Simulation summary

Compound & Symmetry & System & experiment & Method & Remark & Result \\
\hline
GaN & - & (Mn$_\text{Ga}$–Si$_\text{Ga}$) defect complex, in its lowest form at each charge & - & DD-r2SCAN & the pair may not be bound; its two charges lie on unlike sites or axes; not checked against measurements & (+2/+1) double donor level above the valence band 0.64 eV; rate of change with pressure of E$_{T}$ − E$_{V}$ for the (+2/+1) level 6 meV/GPa; pressure coefficient of the depth of the (+2/+1) charge transition level below the conduction band edge 32 meV/GPa \\
m-HfO$_{2}$ & - & (Ca$_\text{Hf}$–V$_\text{O}$) defect complex, in its lowest form at each charge & - & DD-r2SCAN & its two charges lie on unlike sites or axes; not checked against measurements & (-1/-2) double acceptor level above the valence band 5.48 eV; rate of change with pressure of E$_{T}$ − E$_{V}$ for the (-1/-2) level 5 meV/GPa; pressure coefficient of the depth of the (-1/-2) charge transition level below the conduction band edge 3 meV/GPa \\
bixbyite In$_{2}$O$_{3}$ & Ia$\bar{3}$ & (Sn$_\text{In}$–V$_\text{O}$) defect complex, on the In site with 6 O neighbours at a mean 2.19 Å, net spin 1 μB at charge +2 and 0 μB at charge +1 & - & HSE06 & one charge is never the lowest (negative U); the pair isn't bound at some charges & (+2/+1) double donor level above the valence band 2.05 eV; (+2/+1) double donor level below the conduction band 0.56 eV \\
zinc-blende ZnS & F-43m & interstitial Cu & - & r2SCAN with HSE06 band edges & a lower state may be missing; less sure for a partly filled d or f shell; a charge may not be stable; the host's gap may be too narrow & (+1/-1) transition level above the valence band 3.32 eV; (+1/-1) transition level below the conduction band 0.06 eV \\
C-type La$_{2}$O$_{3}$ & - & point defect Pd$_\text{i}$ & - & G₀W₀@r2SCAN + r2SCAN relaxation energies & a lower state may be missing; the guest may have taken a host atom's site; less sure for a partly filled d or f shell; r2SCAN misplaces the host's 4f levels; a charge may not be stable; the host's gap may be too narrow; not converged with the cell's size; not checked against measurements & (-2/-3) triple acceptor level above the valence band 5.10 eV \\
monoclinic As2Se3 & P21/c & interstitial Au & - & DD-RSH-CAM & a lower state may be missing; spin-orbit coupling matters here, and is left out; less sure for a partly filled d or f shell; this method missed its lab check & (+1/-1) transition level above the valence band 1.65 eV; (+1/-1) transition level below the conduction band 0.51 eV \\
luzonite AlAs$_{4}$Ga$_{3}$ & - & point defect Sn$_\text{Al}$, an ordered alloy & - & DD-RSH-CAM + a hydrogenic model with r2SCAN's band mass & this method missed its lab check & (+1/0) donor level above the valence band 1.89 eV; (+1/0) donor level below the conduction band 0.00 eV \\
MgZnSe2 & P-4m2 & Na on Mg's site, an ordered alloy & - & r2SCAN+rVV10 with HSE06 band edges + a polaron self-interaction correction & the host's gap may be too narrow; this method missed its lab check & (0/-1) acceptor level above the valence band 0.74 eV; (0/-1) acceptor level below the conduction band 2.20 eV \\
Al7BN8 & Cm & interstitial Pt, an ordered alloy & - & G₀W₀@r2SCAN + r2SCAN relaxation energies & a lower state may be missing; spin-orbit coupling matters here, and is left out; less sure for a partly filled d or f shell; an unsure finite-size correction; the host's gap may be too narrow; not converged with the cell's size; not checked against measurements & (+4/+2) transition level above the valence band 0.55 eV \\
nickel interstitial in amorphous Ga$_{2}$O$_{3}$ & - & mean over cells' lowest sites & - & r2SCAN+rVV10 on r2SCAN geometries & not checked against measurements; a learned potential made the glass & (+3/+2) triple donor level above the valence band 0.01 eV \\
InSb & - & point defect Cd$_\text{In}$ & InSb (F-43m): defect level above the valence band = 10 meV (for Cd, acceptor, approximate value), defect level above the valence band = 8.1 meV (single crystal, for Cd, shallow acceptor, ground state, zero-field intercept, magneto-optical photoconductivity) & HSE06 + a hydrogenic model with r2SCAN's band mass & an unsure finite-size correction; spin-orbit coupling matters here, and is left out; this method missed its lab check & (0/-1) acceptor level above the valence band 0.02 eV; (0/-1) acceptor level below the conduction band 0.35 eV \\
YAG (Al$_{5}$O$_{12}$Y$_{3}$) & Ia$\bar{3}$d & point defect Ir$_\text{Y}$ & - & DD-RSH-CAM & spin-orbit coupling matters here, and is left out; less sure for a partly filled d or f shell; the host's gap may be too wide & (+2/+1) double donor level above the valence band 1.62 eV; (+2/+1) double donor level below the conduction band 6.46 eV; (+1/0) donor level above the valence band 3.68 eV; (+1/0) donor level below the conduction band 4.40 eV; (0/-1) acceptor level above the valence band 4.63 eV; (0/-1) acceptor level below the conduction band 3.44 eV \\
4H-CSi & - & (B$_\text{Si}$–Mg$_\text{Si}$) defect complex, on the quasi-cubic site of Si and the quasi-cubic site of Si, net spin 2 μB at charge +1 and 3 μB at charge 0 & - & DD-r2SCAN & the spin is unsure & (+1/0) donor level above the valence band 0.30 eV; (+1/0) donor level below the conduction band 3.21 eV \\
GaP & - & point defect Sn$_\text{P}$, net spin 2 μB at charge +1 and 1 μB at charge 0 & GaP (zincblende, F-43m): defect level below the conduction band = 65 meV (for Sn, donor) & r2SCAN & the spin is unsure; this method missed its lab check & (+1/0) donor level above the valence band 0.09 eV; (+1/0) donor level below the conduction band 1.76 eV \\
MgO$_{2}$Zn & Pmc2$_{1}$ & point defect B$_\text{i}$, an ordered alloy & - & HSE06 & a lower state may be missing; the host's gap may be too narrow; this method missed its lab check & (+3/+1) transition level above the valence band 2.79 eV; (+3/+1) transition level below the conduction band 1.07 eV \\
β-N$_{4}$Si$_{3}$ & - & (Hf$_\text{Si}$–Mg$_\text{Si}$) defect complex, in its lowest form at each charge & - & r2SCAN & not checked against measurements & (-1/-2) double acceptor level above the valence band 1.04 eV; rate of change with pressure of E$_{T}$ − E$_{V}$ for the (-1/-2) level 8 meV/GPa; pressure coefficient of the depth of the (-1/-2) charge transition level below the conduction band edge 7 meV/GPa \\
GaInO$_{4}$Zn & P2/m & (Si$_\text{Ga}$–V$_\text{In}$) defect complex, with its cations ordered, on the In site with 6 O neighbours at a mean 2.19 Å, net spin 1 μB at charge -1 and 0 μB at charge -2 & - & HSE06 & - & (-1/-2) double acceptor level above the valence band 1.24 eV; (-1/-2) double acceptor level below the conduction band 1.78 eV \\
Zn_Sn–V_S complex in free-standing monolayer 1T-SnS$_{2}$ & - & - & - & r2SCAN+rVV10 & such values missed their lab check & (0/-1) acceptor level above the valence band 2.18 eV; (0/-1) acceptor level below the conduction band -0.23 eV; Fermi-level position of the 0/-1 charge-state transition, with the vacuum level as zero -4.93 eV; (-1/-2) double acceptor level above the valence band 2.59 eV; (-1/-2) double acceptor level below the conduction band -0.64 eV; Fermi-level position of the -1/-2 charge-state transition, with the vacuum level as zero -4.52 eV \\
CdMg$_{3}$Te$_{4}$ & P$\bar{4}$3m & point defect Sb$_\text{Cd}$, an ordered alloy & - & G₀W₀@r2SCAN + r2SCAN+rVV10 relaxation energies & spin-orbit coupling matters here, and is left out; the host's gap may be too narrow; not converged with the cell's size; not checked against measurements & (+1/0) donor level above the valence band 2.03 eV; (0/-1) acceptor level above the valence band 2.50 eV \\
AsGa & - & (B$_\text{Ga}$–V$_\text{As}$) defect complex, net spin 0 μB at charge +1 and 1 μB at charge 0, in a metastable form at charge 0 & - & r2SCAN & this method missed its lab check & (+1/0) donor level above the valence band 0.77 eV; (+1/0) donor level below the conduction band 0.19 eV \\
alpha-quartz GeO$_{2}$ & - & point defect Au$_\text{Ge}$ & - & HSE06 & spin-orbit coupling matters here, and is left out; less sure for a partly filled d or f shell; the host's gap may be too narrow & (0/-1) acceptor level above the valence band 2.35 eV; (0/-1) acceptor level below the conduction band 3.24 eV \\
AlGaSb$_{2}$ & P$\bar{4}$m2 & point defect I$_\text{Sb}$, an ordered alloy & - & G₀W₀@r2SCAN + r2SCAN+rVV10 relaxation energies & spin-orbit coupling matters here, and is left out; not converged with the cell's size; not checked against measurements & (+2/0) transition level above the valence band 0.93 eV \\
HfO$_{4}$Zr & Pc & (W$_\text{Hf}$–H$_\text{i}$) defect complex, net spin 2 μB at charge -1 and 1 μB at charge -2, in a metastable form at charge -2 & - & DD-r2SCAN & - & (-1/-2) double acceptor level above the valence band 5.22 eV; (-1/-2) double acceptor level below the conduction band 1.11 eV \\
α-Al2O3 & R-3c & interstitial Al, net spin 1 μB at charge 0 and 0 μB at charge -1, in a metastable form at charge 0 & - & DD-r2SCAN & - & (0/-1) acceptor level above the valence band 8.33 eV; (0/-1) acceptor level below the conduction band 1.82 eV \\
cubic O$_{3}$Y$_{2}$ & - & (Ca$_\text{Y}$–Zr$_\text{Y}$) defect complex, in its lowest form at each charge & - & HSEsol & not checked against measurements & (+1/0) donor level above the valence band 0.33 eV; rate of change with pressure of E$_{T}$ − E$_{V}$ for the (+1/0) level -7 meV/GPa; pressure coefficient of the depth of the (+1/0) charge transition level below the conduction band edge 34 meV/GPa \\
MgSe$_{4}$Zn$_{3}$ & P$\bar{4}$3m & point defect Ti$_\text{Mg}$, an ordered alloy & - & G₀W₀@r2SCAN + r2SCAN relaxation energies & less sure for a partly filled d or f shell; the host's gap may be too narrow; not converged with the cell's size; not checked against measurements & (+2/+1) double donor level above the valence band 1.15 eV \\
monoclinic ZrO2 & P21/c & Ti on Zr's site, net spin 1 μB at charge +1 and 0 μB at charge 0 & - & HISS & the same atoms are lower as another defect; the host itself traps this carrier about as well; this method missed its lab check & (+1/0) donor level above the valence band 0.95 eV; (+1/0) donor level below the conduction band 5.18 eV \\
Al$_{7}$N$_{8}$Sc & Cm & point defect Ir$_\text{Sc}$, an ordered alloy & - & HSE06 & spin-orbit coupling matters here, and is left out; less sure for a partly filled d or f shell; the host's gap may be too narrow & (+2/+1) double donor level above the valence band 1.87 eV; (+2/+1) double donor level below the conduction band 3.47 eV; (+1/0) donor level above the valence band 2.60 eV; (+1/0) donor level below the conduction band 2.74 eV; (0/-1) acceptor level above the valence band 3.31 eV; (0/-1) acceptor level below the conduction band 2.04 eV \\
O$_{3}$W & P2$_{1}$/c & point defect Ru$_\text{W}$ & - & DD-RSH-CAM & less sure for a partly filled d or f shell; a charge may not be stable & (+2/+1) double donor level above the valence band 0.04 eV \\
S$_{3}$SeZn$_{4}$ & P$\bar{4}$3m & point defect Ta$_\text{Zn}$, an ordered alloy & - & G₀W₀@r2SCAN + r2SCAN relaxation energies & spin-orbit coupling matters here, and is left out; less sure for a partly filled d or f shell; an unsure finite-size correction; the host's gap may be too narrow; not converged with the cell's size; not checked against measurements & (+3/+2) triple donor level above the valence band 0.98 eV \\
zircon-type HfO$_{4}$Si & - & point defect Pd$_\text{Si}$ & - & HSE06 & less sure for a partly filled d or f shell; the host's gap may be too narrow & (-2/-3) triple acceptor level above the valence band 5.16 eV; (-2/-3) triple acceptor level below the conduction band 2.08 eV; (-3/-4) transition level above the valence band 5.91 eV; (-3/-4) transition level below the conduction band 1.33 eV \\
wurtzite BeO & P63mc & F on O's site next to a vacancy of Be, in its lowest form at each charge & - & HSEsol & not checked against measurements & (0/-1) acceptor level above the valence band 1.76 eV; rate of change with pressure of E$_{T}$ − E$_{V}$ for the (0/-1) level 5 meV/GPa; pressure coefficient of the depth of the (0/-1) charge transition level below the conduction band edge 44 meV/GPa \\